Simulation summary

Q: What does B3LYP-D4/C-PCM with no outer waters give for the aqueous species Co(HO2)(H2O)5²⁺ (octahedral, quintet, ligand bound by 1 O, protonated at O; ligand, in any protonation state: peroxide) (remark: a ligand is largely a radical, so the oxidation state is only formal)?
A: The Co-O(ligand) coordination bond length is 2.156 Å, the distance from Co to the nearest coordinated water oxygen is 2.082 Å and the longest Co–water bond distance is 2.163 Å.

Q: What does B3LYP-D4/C-PCM with no outer waters give for aqueous [Co(H2PO2)(H2O)5]⁺ (octahedral, quartet, ligand bound by 1 O; ligand, in any protonation state: hypophosphite)?
A: The Co-O(ligand) coordination bond length is 2.055 Å, the distance from Co to the nearest coordinated water oxygen is 2.129 Å and the longest Co–water bond distance is 2.143 Å.